Computed values

## AgSbBr4 (P3m1)
PBE+D3(BJ) results
hole mass (harmonic mean over directions): 1.087 m_e

## LiAgNb2O6 (R3), +2.4% (0001) biaxial strain
GGA-PBE results
volume: 13 Å³/atom